Calculated properties

Task: estimate the DFT (r2SCAN) result for AuCuF6Zn (No. 15).
Answer: C11 79.0 GPa, C12 61.9 GPa, C13 49.6 GPa, C22 162 GPa, C23 71.7 GPa and C33 71.3 GPa

Q: What does DFT (r2SCAN) give for Ag5Ge2O6 (No. 162)?
A: The C11 is 263 GPa, the C12 is 114 GPa, the C13 is 93.0 GPa, the C33 is 285 GPa, the C44 is 23.2 GPa and the C15 is 6.7 GPa.